| compound | symmetry | method | maximum ρλ over the transport axes [×10⁻¹⁶ Ω m²] |
|---|---|---|---|
| Pt2TaAl | P4/mmm | DFT-r2SCAN | 11.7 |
| monoclinic In3ZrSe6 | P21/m | r2SCAN+rVV10 | 673 |